Calculated properties

HSE06 run on BaMnGa2Ge (space group P4/mmm), +2.4% equibiaxial strain in (100), other strain components zero finished: electronic DOS in a window of about ±0.2 eV centered on the Fermi energy = 0.317 states/eV per atom, strain energy per atom = 16.14 meV/atom, direction-averaged in-plane stress σ_ip (positive for tension) = 4.923 GPa
PBEsol run on Ni2CuAl (space group I4/mmm), +1% biaxial strain in the (001) plane, other dimensions held finished: electronic DOS in a window of about ±0.2 eV centered on the Fermi energy = 0.326 states/eV per atom, average Fermi velocity = 6.736 10⁵ m/s
LDA (VWN) run on Pt3Cu (space group P63/mmc) finished: electronic DOS in a window of about ±0.2 eV centered on the Fermi energy = 0.938 states/eV per atom
HSE06 run on ordered W0.5Mo0.5Pt (space group P4/mmm), constrained to the WMoRh2 lattice finished: electronic DOS in a window of about ±0.2 eV centered on the Fermi energy = 0.593 states/eV per atom
PBEsol run on ZrW2Si2 (space group P4/mbm), constrained to the ZrTa2Si2 lattice finished: electronic DOS in a window of about ±0.2 eV centered on the Fermi energy = 0.646 states/eV per atom
HSE06 run on Sc3AsS2 (space group P-3m1) finished: electronic DOS in a window of about ±0.2 eV centered on the Fermi energy = 0.362 states/eV per atom
MS-B86bl run on MgTaCo2 (space group P4/mmm), +1.6% equibiaxial strain in (001), other strain components zero finished: electronic DOS in a window of about ±0.2 eV centered on the Fermi energy = 0.540 states/eV per atom, average Fermi velocity = 3.671 10⁵ m/s, electron spin polarization in an energy window around E_F = 25.32 %, largest atomic spin magnetic moment = 0.999 μB
LDA run on TiCuGe (space group P4/nmm) finished: electronic DOS in a window of about ±0.2 eV centered on the Fermi energy = 0.499 states/eV per atom
LDA run on CaLa2Cd3 (space group P4/mmm), constrained to the CaLa2Zn3 lattice finished: electronic DOS in a window of about ±0.2 eV centered on the Fermi energy = 0.878 states/eV per atom
r²SCAN run on CaCo2Si2 (space group I4/mmm), uniaxial [110] strain of +3%, laterally clamped finished: electronic DOS in a window of about ±0.2 eV centered on the Fermi energy = 0.410 states/eV per atom, strain energy per atom = 10.90 meV/atom, axial stress under uniaxial loading (tensile positive) = 7.540 GPa
LDA+U run on SrPtSn2Si (space group I4mm) finished: electronic DOS in a window of about ±0.2 eV centered on the Fermi energy = 0.276 states/eV per atom
HSE12s+SOC run on MgVPb (space group P4/nmm), 4 GPa finished: electronic DOS in a window of about ±0.2 eV centered on the Fermi energy = 0.343 states/eV per atom